Simulation summary

We ran the study of adsorption in HSE06 (starting from r²SCAN's structures) on the (10-14) surface of LaNiP in No. 194 and found that its ΔE_ads(COOH) at the HSE06 level is -2.26 eV, its ΔEad(COOH) − ΔEad(HCOO) from hybrid DFT (HSE06) is 0.632 eV and its ΔE_ads(HCOO) at the HSE06 level is -2.89 eV.
We ran the study of adsorption in HSE06 (starting from r²SCAN's structures) on the (0001) surface of CaSc2Cu9 in R-3m and found that its ΔE_ads(COOH) at the HSE06 level is -1.54 eV, its ΔEad(COOH) − ΔEad(HCOO) from hybrid DFT (HSE06) is 0.916 eV and its ΔE_ads(HCOO) at the HSE06 level is -2.46 eV.
When the (112) surface of CaZnAl3 in I4mm is calculated with the study of adsorption in HSE06 (starting from r²SCAN's structures), the ΔE_ads(COOH) at the HSE06 level is -1.52 eV, the ΔEad(COOH) − ΔEad(HCOO) from hybrid DFT (HSE06) is 1.255 eV and the ΔE_ads(HCOO) at the HSE06 level is -2.78 eV.
When the (103) surface of LaNi2Al5 in Immm is calculated with the study of adsorption in HSE06 (starting from r²SCAN's structures), the ΔE_ads(COOH) at the HSE06 level is -1.58 eV, the ΔEad(COOH) − ΔEad(HCOO) from hybrid DFT (HSE06) is 0.974 eV and the ΔE_ads(HCOO) at the HSE06 level is -2.55 eV.
We ran the study of adsorption in HSE06 (starting from r²SCAN's structures) on the (010) surface of LiAg3Au3 in Cmmm (remark: on one of two sides that nearly tie) and found that its ΔE_ads(COOH) at the HSE06 level is 0.21 eV and its ΔEad(COOH) − ΔEad(HCOO) from hybrid DFT (HSE06) is 0.925 eV.
When the (121) surface of Cu4Ge in No. 87 is calculated with the study of adsorption in HSE06 (starting from r²SCAN's structures), the ΔE_ads(COOH) at the HSE06 level is 0.02 eV, the ΔEad(COOH) − ΔEad(HCOO) from hybrid DFT (HSE06) is 0.84 eV and the ΔE_ads(HCOO) at the HSE06 level is -0.82 eV.
We ran the study of adsorption in HSE06 (starting from r²SCAN's structures) on the (112) surface of LiAg7 in No. 123 and found that its ΔE_ads(COOH) at the HSE06 level is -0.63 eV, its ΔE_ads(HCOO) at the HSE06 level is -1.91 eV and its ΔEad(COOH) − ΔEad(HCOO) from hybrid DFT (HSE06) is 1.275 eV.